Crystal & Symmetry & Method & Result \\
\hline
Ag$_2$Au$_2$Zn$_3$ & C2/m & r2SCAN & ρλ product along the least favorable axis 11.4 ×10⁻¹⁶ Ω m² \\
NaIn(BF$_4$)$_2$ & P$\bar{3}$ & r²SCAN+SOC & spin splitting of the valence band 0.00 meV; linear-in-k valence-band spin-splitting parameter 0.00 eV Å; spin-orbit-induced spin splitting in the conduction band 0.00 meV; linear spin-splitting coefficient of the conduction band 0.00 eV Å \\
BaZnAl$_3$ & I4mm & r2SCAN & average QTAIM charge of Ba 1.14 e; average QTAIM charge of Zn -1.09 e; average QTAIM charge of Al -0.02 e \\
CaPdGa$_4$ & Pmma & r2SCAN & average Bader volume per Ca atom 14.0 Å³; average Bader volume per Pd atom 20.4 Å³; average Bader volume per Ga atom 19.3 Å³ \\